DFT results

Within HSEsol, Al₅Ag₃ (space group P4mm) is found to have a mean density of states in a window of roughly ±0.4 eV centred on EF of 0.259 states/eV per atom. Mg2HgZnSeS3 (space group Cm) was studied in hybrid DFT (HSE06), where its hole effective mass mh* harmonically averaged over directions equals 0.471 m_e and its E_mix (ref. Mg₂HgZnSe₄ and Mg₂HgZnS₄, both I4̄2m) equals 3.941 meV/atom. Within AM05, a neutral H interstitial in SrSbAsO6 (space group P312) (27-atom cell) is found to have a M_tot per cell of 0.984 μB and a max. atomic spin moment ms of 0.261 μB. The Fe_Co defect in Co₂TiP₂ (space group P3̄m1) (Fe doping level: 8.33%) was studied in DFT (r2SCAN), where its mean density of states in a window of roughly ±0.4 eV centred on EF equals 0.701 states/eV per atom. Ga₂SiTe (space group I4̄2d) was studied in PET-OMAD-S (machine-learned potential), where its average volume per atom equals 25.4 Å3/atom. The Bi_Cr defect in CrMgO₃ (space group R3̄) (1-in-8 replacement) was studied in hybrid DFT (HSE06), where its mean density of states in a window of roughly ±0.4 eV centred on EF equals 0.000 states/eV per atom, its M_tot per cell equals 15 μB and its max. atomic spin moment ms equals 2.563 μB. a (100)-oriented InCuMg₂S₄ surface (space group I4̄2m) (11.2 Å thin film) was studied in hybrid DFT (HSE06), where its average nearest-neighbour interatomic distance equals 2.393 Å, its film thickness measured between the outermost atomic centers equals 11.28 Å and its shortest interatomic distance d_min equals 2.133 Å. ordered GaP₀.₇₅Sb₀.₂₅ (space group Cm) was studied in hybrid DFT (HSE06), where its lattice parameter a equals 13.20 Å, its b equals 3.980 Å, its lattice constant c equals 6.903 Å, its theoretical density equals 4.590 g/cm^3, its average nearest-neighbour interatomic distance equals 2.393 Å and its lattice angle β of the conventional cell equals 100.0 degrees. Within PET-OMat-S (machine-learned potential), the Hf_Ti defect in Co₇Ti₄Ge₆ (space group Im3̄m) (1-in-8 replacement) is found to have a ΔE_sub of -0.28 eV. a (001)-oriented SrBa₂S₃ surface (space group Immm) (13.2 Å thin film) was studied in DFT (r2SCAN), where its electron affinity (EA) equals 1.43 eV. Ta₂LuLaO₈ (space group P2) was studied in hybrid DFT (HSE06), where its calculated largest Eg near the Fermi energy equals 5.582 eV and its calculated ε(lowest unoccupied) − ε(highest occupied) equals 5.582 eV. Within hybrid DFT (HSE06), the C_Zn× defect in ZnSrC₂N₄ (space group P2₁/m) (32 atoms per supercell) is found to have a calculated largest Eg near the Fermi energy of 3.221 eV and a calculated ε(lowest unoccupied) − ε(highest occupied) of 3.221 eV.